Calculated properties

Rb₃AuBr₂ [Immm] / SG4 / ΔEf: -1.2 eV per atom
MnZn2CoSe4 [P-42m], +1.5% uniaxial strain along [001], other dimensions held / HSE06 hybrid DFT / total magnetic moment per atom: 1.0 Bohr magnetons per atom